Calculated properties

Q: What does RPBE//r2SCAN+rVV10 give for the reaction Hf(NH2)* + 3 F* → Hf vacancy + HfF3(NH2)(g) at a top Hf atom (originally bonded to already come out onto the surface, 6.3 Å from its site, and has 6 F) on fluorinated monoclinic HfO2(-111), with 18.3 F per nm² (in a rebuilt form of the surface, 1.31 nm² cell) (remark: not checked against measurements; the surface has many rebuilt forms, and lower ones may exist; the surface is metastable, as it has a lower form)?
A: The energy required for desorption of the etch product is 1.22 eV.

Q: What does DFT-PBEsol give for B1-phase AlN with B occupying 12.5% of cation sites (σ = 0, single SQS configuration, Al42B6N48) (remark: the same calculation in r2SCAN+rVV10 missed its lab check)?
A: The ΔE relative to wurtzite is 332.0 meV per formula unit.

Q: What does PBE0-D3(BJ)//ωB97X-D3(BJ) give for the dissociation of OsF4 into OsF3 and F in the gas phase (remark: not checked against measurements; a ground state's spin is unsure)?
A: The BDE at 0 K is 4.30 eV.

Task: estimate the transition-state theory on rev-vdW-DF2//r2SCAN+rVV10 result for the reaction O-H* + WCl5 → O-WCl4* + HCl at a full inhibitor layer of acetic acid (bound by AcOH + OH* → C2H3O2* + H2O; 3.4 per nm²) on amorphous SiO2 with 4.1×10¹⁴ OH/cm² (1.45 nm² supercell, gas pressure 10 Pa) (remark: not checked against measurements; one patch of a glass that a learned potential made; the slab has a lower form; with estimated vibrations).
Answer: log10 of the forward rate constant from the adsorbed state (s⁻¹) at 400 °C -6.3

Q: What does harmonic transition-state theory on rev-vdW-DF2 give for the reaction Ir(C2H4)2(Cp)* → Ir(cyclo[CCHCHCHCH])(C2H4)2* + H* on Si-terminated IrSi(011) (axes b < a < c) (remark: this method missed its lab check on barriers; an adsorbed state has a lower form, perhaps behind a barrier)?
A: The decadic logarithm of the forward rate coefficient in s⁻¹ at 200 °C is 8.0, the decadic logarithm of the forward rate coefficient in s⁻¹ at 300 °C is 8.7 and the decadic logarithm of the forward rate coefficient in s⁻¹ at 400 °C is 9.3.

Q: What does rev-vdW-DF2//r2SCAN+rVV10 give for the reaction NH3(g) + H* → NH2* + H2(g) (exchange with a surface group; the two bonds swap partners) at a surface C atom on 4H-SiC(000-1) covered with H (cell cross-section 0.98 nm² parallel to the surface) (remark: not checked against measurements)?
A: The adsorption energy before reaction (negative if bound) is -0.13 eV, the E(separated products) − E(separated reactants) is 1.09 eV, the energy of reaction from isolated reactants to adsorbed products, before any product desorbs is 1.04 eV and the desorption energy of the gas-phase product is 0.05 eV.

Q: What does rev-vdW-DF2 give for SiH2Cl* on Si-terminated t-MoSi2(112) (remark: some starts fell apart, so it may be short-lived)?
A: The shortest bond from adsorbate Si to surface Si is 2.35 Å, the maximum Si–H bond distance in the adsorbate is 1.50 Å and the Si–Cl bond distance in the adsorbate is 2.09 Å.

Task: estimate the ωB97M(2)//PBE0-D3(BJ) result for the gas-phase reaction Sn(hmds)2 → Sn(hmds) + hmds (hmds: bis(trimethylsilyl)amido) (remark: not checked against measurements).
Answer: bond dissociation enthalpy, ΔH_298 334.4 kJ mol⁻¹

Q: What does harmonic transition-state theory on r2SCAN+rVV10//rev-vdW-DF2 give for the reaction SiI3N(C(CH3)(NCH3))(CH3)* → SiI2N(C(CH3)(NCH3))(CH3)* + I* on Ni-terminated δ-Ni2Si(100) (axes b < a < c) (remark: the same calculation in rev-vdW-DF2 missed its lab check on barriers; a lower, chelated state may have been missed)?
A: The decadic logarithm of the forward rate coefficient in s⁻¹ at 200 °C is 10.3, the decadic logarithm of the forward rate coefficient in s⁻¹ at 300 °C is 10.7 and the decadic logarithm of the forward rate coefficient in s⁻¹ at 400 °C is 11.0.

Q: What does DD-PBE0 give for an H-occupied O vacancy in amorphous In-Ga oxide with In:Ga = 3:1 (remark: a learned potential made the glass; not checked against measurements; leaves out levels buried in the valence band; some of its traps are shallow in r2SCAN, and may ionise in a larger cell)?
A: The σ of the occupied KS defect level over sites, charge -1 is 0.40 eV.

Task: estimate the ωB97M-V//PBE0-D3(BJ) result for the gas-phase reaction CuCp(PH3) → CuCp + PH3 (remark: this method missed its lab check).
Answer: bond dissociation enthalpy, ΔH_298 162.7 kJ mol⁻¹, Gibbs free energy of reaction at 298 K and 1 bar 118 kJ mol⁻¹, Gibbs free energy of reaction at 500 K and 1 bar 86 kJ mol⁻¹ and Gibbs free energy of reaction at 700 K and 1 bar 54 kJ mol⁻¹

Q: What does ωB97X-D3(BJ) give for the gas-phase abstraction Ir(MeCp)(chd) + OH → Ir(cyclo[CH2CHCHCHCHCH])(MeCp) + H2O (chd: 1,3-cyclohexadiene)?
A: The reaction entropy ΔSr (298 K, 1 bar) is 14.5 J/(mol K) and the ΔZPVE from reactants to products is -4.6 kJ mol⁻¹.